Compound, System, Functional, Result
gaseous FeBr, name: iron monobromide, ωB97M-V//ωB97X-D3(BJ), Fe 4s contribution to the orbital occupied by the extra electron at the optimized anion geometry 68 %; Fe 3d contribution to the orbital occupied by the extra electron at the optimized anion geometry 25 %; share of the attached electron's orbital in the relaxed anion not accounted for by the isolated atoms' occupied shells 4 %; RMS radius of the excess-electron orbital in the relaxed anion 1.9 Å
gaseous FeCp, name: (cyclopentadienyl)iron, ωB97M-V//ωB97X-D3(BJ), Fe 4s contribution to the orbital occupied by the extra electron at the optimized anion geometry 62 %; Fe 3d contribution to the orbital occupied by the extra electron at the optimized anion geometry 30 %; share of the attached electron's orbital in the relaxed anion not accounted for by the isolated atoms' occupied shells 8 %; RMS radius of the excess-electron orbital in the relaxed anion 2.0 Å
gaseous Fe(OH)2, name: dihydroxoiron, ωB97M-V//ωB97X-D3(BJ), Fe 4s contribution to the orbital occupied by the extra electron at the optimized anion geometry 55 %; Fe 3d contribution to the orbital occupied by the extra electron at the optimized anion geometry 37 %; share of the attached electron's orbital in the relaxed anion not accounted for by the isolated atoms' occupied shells 6 %; RMS radius of the excess-electron orbital in the relaxed anion 1.9 Å
gaseous FeH, name: iron monohydride, ωB97M-V//ωB97X-D3(BJ), Fe 4s contribution to the orbital occupied by the extra electron at the optimized anion geometry 46 %; H 1s contribution to the orbital occupied by the extra electron at the optimized anion geometry 24 %; share of the attached electron's orbital in the relaxed anion not accounted for by the isolated atoms' occupied shells 28 %; RMS radius of the excess-electron orbital in the relaxed anion 2.3 Å